First-principles data

crystal & space group & method & remark & magnetic moment [μB per atom] \\
\hline
CoBe8Ga & R-3m & r2SCAN & - & 0.00 \\
TmCuZnS3 & R3m & r²SCAN+rVV10 & 4f moments left out & 0.00 \\
orthorhombic Ba7Ca2Mn5O20 & Amm2, No. 38 & r²SCAN+U & the magnetic order is undecided & 0.00 \\
tetragonal CdBe3Te4 & P-4m2, No. 115 & r2SCAN & - & 0.00 \\